Calculated properties

biaxially strained (+3.0%) clean Si(001)-(2×1), reaction SiH3CH3(g) → SiH2CH3* + H* (dissociative adsorption) at the two atoms of one dimer (bare Si and bare Si), 2.51 nm² cell by transition-state theory on r2SCAN+rVV10 (remark: this method missed its lab check on barriers) → log10 of the rate constant in s⁻¹ from the adsorbed state at 800 °C 11.2, log10 of the rate constant in s⁻¹ from the adsorbed state at 1000 °C 11.4
amorphous SiO$_2$ surface with 1.4 free OH/nm², etch step (*O)3Si(OH) + HF(g) + HF(g) → (*O)2SiF(OH) + *OH + HF(g) (HF breaking the Si-O back bond, with a second HF as the proton's relay), at the Si that starts bonded to O at 1.62, O at 1.63, O at 1.65 and O at 1.66 Å, whose 1.66 Å bond breaks, 1.45 nm² cell by transition-state theory on HSE06-D3(BJ)//r2SCAN+rVV10 with a ωB97M-V cluster correction (remark: r2SCAN+rVV10 missed its lab check on barriers; a higher saddle may lie on the way; a lower adsorbed state, with the proton already passed, may exist; one patch of a glass that a learned potential made; one site of one small amorphous model; the surface is metastable, as it has a lower form) → log10 of the rate constant in s⁻¹ for reaction from the adsorbed state at 25 °C -3.8, log10 of the rate constant in s⁻¹ for reaction from the adsorbed state at 250 °C 3.3, log10 of the rate constant in s⁻¹ for reaction from the adsorbed state at 600 °C 7.1